Simulation summary

With transition-state theory on ωB97M-V//r²SCAN+rVV10, we obtain for bis(tert-butylimido)bis(dimethylamido)molybdenum adsorbed on a full inhibitor layer of bis(dimethylamino)dimethylsilane (bound by SiMe2(NMe2)2 + H* → SiC4H12N* + C2H7N; 2.1 per nm²) on a-SiO₂ with a surface OH coverage of 4.1 per nm² (10 Pa gas pressure, 1.45 nm² cell) (remark: not checked against measurements; one patch of a glass that a learned potential made; the slab has a lower form; with estimated vibrations) a log10(equilibrium coverage) of the molecularly adsorbed species at 250 °C, as a fraction of sites and with reactions neglected of -8.1.